DFT results

At the transition-state theory on rev-vdW-DF2//r2SCAN+rVV10 level, the reaction O-H* + MoCl5 → O-MoCl4* + HCl at a full inhibitor layer of dichlorodimethylsilane (bound by SiMe2Cl2 + H* → SiC2H6Cl* + HCl; 2.8 per nm²) on amorphous SiO₂ with 4.1 OH/nm² (1.45 nm² slab cell, gas phase at 10 Pa) (remark: not checked against measurements; one patch of a glass that a learned potential made; the slab has a lower form; with estimated vibrations) shows an Arrhenius activation energy of the reaction from the adsorbed state at 400 °C of 1.25 eV, a decadic logarithm of the rate coefficient in s⁻¹ for reaction out of the adsorbed state at 400 °C of 1.4, a base-10 logarithm of the reverse rate coefficient in s⁻¹ at 400 °C of 7.1 and a log10 of the reactive sticking coefficient at 400 °C of -12.8. At the transition-state theory on r2SCAN+rVV10 level, the reaction [C4H11O3P]* + Ru(dmbd)(CO)3 → [C4H11O3P]Ru(dmbd)(CO)2* + CO (Ru(dmbd)(CO)3 = tricarbonyl(2,3-dimethylbutadiene)ruthenium) at a full inhibitor layer of butylphosphonic acid (bound by BuPO3H2 → PC4H10O3* + ½ H2; 5.7 per nm²), less one molecule per cell, on bare (0001) face of ruthenium (1.57 nm² slab cell, gas phase at 10 Pa) (remark: not checked against measurements; a higher saddle may lie on the way; a spectator ligand has slipped on or left its metal; the reference layer relaxed to a lower form; with estimated vibrations) shows an Arrhenius activation energy of the reaction from the adsorbed state at 250 °C of 2.76 eV, a lg(A/s⁻¹) for the forward reaction of the adsorbed reactant, T = 250 °C of 11.7, a decadic logarithm of the rate coefficient in s⁻¹ for reaction out of the adsorbed state at 250 °C of -14.8, a base-10 logarithm of the reverse rate coefficient in s⁻¹ at 250 °C of 10.8 and a log10 of the reactive sticking coefficient at 250 °C of -30.1. According to transition-state theory on r2SCAN+rVV10, the reaction Hf(NEtMe)4 → C12H31HfN4* + H* (by C-H scission; Hf(NEtMe)4 = tetrakis(ethylmethylamido)hafnium) at a full inhibitor layer of butanethiol (bound by BuSH → C4H9* + S* + ½ H2; 2.7 per nm²) on bare W(110) (1.48 nm² cell, gas at 10 Pa) (remark: not checked against measurements; the inhibitors move aside, over an unknown barrier; with estimated vibrations) has an Arrhenius activation energy of the reaction from the adsorbed state at 250 °C of 0.95 eV, a lg(A/s⁻¹) for the forward reaction of the adsorbed reactant, T = 250 °C of 9.4, a decadic logarithm of the rate coefficient in s⁻¹ for reaction out of the adsorbed state at 250 °C of 0.2 and a log10 of the reactive sticking coefficient at 250 °C of -10.7. According to transition-state theory on rev-vdW-DF2//r2SCAN+rVV10, the reaction SiMe2(tBu)(NMe2) → C8H20NSi* + H* (by C-H scission, on the surface's metal atoms; SiMe2(tBu)(NMe2) = (tert-butyl)(dimethylamino)dimethylsilane) on TiN(100) (clean surface) (1.16 nm² slab cell, gas phase at 10 Pa) (remark: this method missed its lab check on sticking probabilities; with estimated vibrations) has an Arrhenius activation energy of the reaction from the adsorbed state at 250 °C of 1.66 eV, a decadic logarithm of the rate coefficient in s⁻¹ for reaction out of the adsorbed state at 250 °C of -3.2, a base-10 logarithm of the reverse rate coefficient in s⁻¹ at 250 °C of 3.3 and a log10 of the reactive sticking coefficient at 250 °C of -15.5. At the transition-state theory on HSE06-D3(BJ)//r2SCAN+rVV10 level, the reaction [C4H10O3P]* + Mo(PhEt)2 → [C4H10O3P]Mo(PhEt)* + PhEt (Mo(PhEt)2 = bis(ethylbenzene)molybdenum) at a full inhibitor layer of butylphosphonic acid (bound by BuPO3H2 + OH* → PC4H10O3* + H2O; 5.4 per nm²) on amorphous Al₂O₃ with 7.2 OH/nm² (1.11 nm² slab cell, gas phase at 10 Pa) (remark: not checked against measurements; crowded by its periodic images; from a constrained structure, not a true saddle; one patch of a glass that a learned potential made; the constraint may raise the top; the reference layer relaxed to a lower form; the slab has a lower form; with estimated vibrations) shows an Arrhenius activation energy of the reaction from the adsorbed state at 250 °C of 4.04 eV and a decadic logarithm of the rate coefficient in s⁻¹ for reaction out of the adsorbed state at 250 °C of -26.7. At the transition-state theory on rev-vdW-DF2//r2SCAN+rVV10 level, the reaction [C5H9O2]* + Hf(NMe2)4 → NMe2* + [C5H9O2]Hf(NMe2)3 (Hf(NMe2)4 = tetrakis(dimethylamido)hafnium) at a full inhibitor layer of pivalic acid (bound by tBuCOOH + NH2* → C5H9O2* + NH3; 3.4 per nm²) on amorphous Si3N4 with 4.3 NH2 and 4.3 NH per nm² (1.16 nm² cell, gas at 10 Pa) (remark: not checked against measurements; from a constrained structure, not a true saddle; its edge-sharing tetrahedra may be unusually reactive; one patch of a glass that a learned potential made; other bonds change too; the slab has a lower form; with estimated vibrations) shows an Arrhenius activation energy of the reaction from the adsorbed state at 250 °C of 5.78 eV, a decadic logarithm of the rate coefficient in s⁻¹ for reaction out of the adsorbed state at 250 °C of -47.1 and a log10 of the reactive sticking coefficient at 250 °C of -61.7. According to transition-state theory on r2SCAN+rVV10, the reaction C6H6N* + H2 → aniline + H* at a full inhibitor layer of aniline (bound by aniline + OH* → C6H6N* + H2O; 4.2 per nm²) on amorphous HfO₂ with 6.7 OH/nm² (1.19 nm² slab cell, gas phase at 10 Pa) (remark: this method missed its lab check on layers' densities and losses; a lower path may exist; one patch of a glass that a learned potential made) has an Arrhenius activation energy of the reaction from the adsorbed state at 250 °C of 1.01 eV, a lg(A/s⁻¹) for the forward reaction of the adsorbed reactant, T = 250 °C of 11.7, a decadic logarithm of the rate coefficient in s⁻¹ for reaction out of the adsorbed state at 250 °C of 2.0 and a log10 of the reactive sticking coefficient at 250 °C of -13.1.